Calculated properties

compound; space group; functional; result
InCuBeSe3; Cm, #8; PET-OMAD-S (machine-learned potential); "shear modulus (VRH average) 27.26 GPa; aggregate Young's modulus Y (VRH) 71.62 GPa; Poisson's ratio from the Hill-averaged bulk and shear moduli 0.313; longitudinal wave velocity of the polycrystalline aggregate 4.275 km s⁻¹; transverse acoustic velocity vT in polycrystalline form 2.229 km s⁻¹; Debye temperature ΘD from the average sound velocity 267.4 K"
Zn2La3; I4/mmm, #139; MACE-MPA-0 (machine-learned potential); "shear modulus (VRH average) 19.04 GPa; aggregate Young's modulus Y (VRH) 48.61 GPa; elastic modulus C11 54.03 GPa; elastic modulus C12 28.34 GPa; elastic modulus C13 26.99 GPa; elastic modulus C33 53.14 GPa"
Mg3CdO4; R-3m, #166; PET-OMat-S (machine-learned potential); "shear modulus (VRH average) 87.15 GPa; aggregate Young's modulus Y (VRH) 216.7 GPa; elastic modulus C11 263.8 GPa; elastic modulus C12 86.44 GPa; elastic modulus C13 67.66 GPa; elastic modulus C33 294.1 GPa"
Al6P3As2Sb; Pmm2, #25; PET-MAD-S 1.6 (machine-learned potential); "shear modulus (VRH average) 40.00 GPa; aggregate Young's modulus Y (VRH) 100.7 GPa; Poisson's ratio from the Hill-averaged bulk and shear moduli 0.259; estimated Vickers hardness (empirical correlation) 6.041 GPa; longitudinal wave velocity of the polycrystalline aggregate 6.188 km s⁻¹; transverse acoustic velocity vT in polycrystalline form 3.529 km s⁻¹"
GaCu4Sc; F-43m, #216; PET-OMat-S (machine-learned potential); "shear modulus (VRH average) 48.34 GPa; aggregate Young's modulus Y (VRH) 126.5 GPa; elastic modulus C11 152.8 GPa; elastic modulus C12 88.34 GPa; elastic modulus C44 63.46 GPa; Poisson's ratio from the Hill-averaged bulk and shear moduli 0.308"
TaCu2Zn3; P4/mmm; PET-OMat-S (machine-learned potential); "shear modulus (VRH average) 51.09 GPa; aggregate Young's modulus Y (VRH) 134.8 GPa; elastic modulus C11 179.1 GPa; elastic modulus C12 96.76 GPa; elastic modulus C13 111.2 GPa; elastic modulus C33 134.1 GPa"
anti-CdI2-type Ti2O; P-3m1; PET-OMAD-S (machine-learned potential); "shear modulus (VRH average) 102.7 GPa; aggregate Young's modulus Y (VRH) 258.8 GPa; elastic modulus C11 330.0 GPa; elastic modulus C12 72.07 GPa; elastic modulus C13 124.8 GPa; elastic modulus C33 315.6 GPa"
In6NP4As; P3m1, #156; PET-OMat-S (machine-learned potential); "shear modulus (VRH average) 29.13 GPa; aggregate Young's modulus Y (VRH) 75.18 GPa; elastic modulus C11 101.5 GPa; elastic modulus C12 40.74 GPa; elastic modulus C13 32.70 GPa; elastic modulus C33 123.9 GPa"